formula	case	theory	remark	vertical transition level relative to the a-Al₂O₃ valence band maximum, q = 0 → +1 [eV]	lattice relaxation energy following the vertical 0 → +1 transition [eV]	configuration coordinate displacement ΔQ for the +1/0 transition [amu^½ Å]
hydrogen interstitial close to the amorphous Al₂O₃/amorphous SiO₂ interface	1.5 Å from interface 1 in a-Al₂O₃, bonded to 1 O for q = +1 and to 2 Al for q = -1	hybrid DFT (HSE06)	one site in one model; a metastable level; the H stays a proton, with its electrons on the stack's own atoms; its depth differs with its charge; this method missed its lab check; includes rebonding	3.26	2.11	4.4